LAK on r2SCAN geometries predicts that a Ga atom (bonded to 5 O; to 4 O without the defect; 3.05 Å from the defect) at an O vacancy holding one H (charge +1; as H on metal; the missing O was bonded to 2 In, 1 Ga and 1 Zn; nearest metals In at 2.0 Å, In at 2.2 Å, Ga at 2.3 Å, Zn at 2.9 Å and Ga at 3.3 Å) in amorphous InGaZnO_x (In/Ga/Zn molar ratio 3/1/2) (remark: such values missed their lab check; a learned potential made the glass) has a ⁷¹Ga quadrupole coupling constant (C_Q) of 23.1 MHz.
r2SCAN+rVV10 with HSE06 band edges gives an interstitial silicon atom in zinc blende indium monophosphide (F-43m, No. 216) (optimal growth conditions for doping, Si at 0 eV on a chemical-potential scale where the pure element is 0) (remark: a lower state may be missing; an unsure finite-size correction; not checked against measurements) a formation energy (charge +4, Fermi level at VBM) of 1.48 eV.
optB88-vdW//rev-vdW-DF2 predicts that dissociation of adsorbed SiH3Cl into SiH3* and Cl* on Si-terminated NbSi2(10-12) (remark: not checked against measurements) has an energy change of the surface reaction, each species adsorbed on its own of -0.69 eV.
r2SCAN + T-matrix predicts that a platinum substitutional in diamond (carbon) (charge state +1, 1 unpaired electron) (remark: not checked against measurements; leaves out scattering by the defect's spin or reorientation; rough, as its electronic state depends on the k-points; the force constants are rough) has a frequency of resonant phonon scattering of 3.9 THz.